Calculated properties

orthorhombic Sm₅CuBi₃ intermetallic (space group #62) by DFT (PBEsol) -> Hubbard-I promotion energy of an f electron into empty conduction states 5.6 eV
tetragonal lanthanum neptunium nitride (La₄NpN₅) (space group #139) by DFT (PBEsol) -> Hubbard-I promotion energy of an f electron into empty conduction states 5.0 eV
tetragonal SmHg₂Ga₂ intermetallic (space group #139) by DFT (PBEsol) -> Hubbard-I promotion energy of an f electron into empty conduction states 6.3 eV